DFT results

At the DFT (r2SCAN) level, (0001) cleavage with Sc replacing Ru atoms at the fracture plane in Ru (P6$_3$/mmc) (1 Sc per 4 primitive in-plane unit cells (planar density 3.95 × 10¹⁴ cm⁻²), electrically neutral cell, fracture plane between layers initially 2.13 Å apart) (remark: not checked against measurements) shows a relaxed work of separation W$_{sep}$ (both surfaces combined) of 4.99 J/m².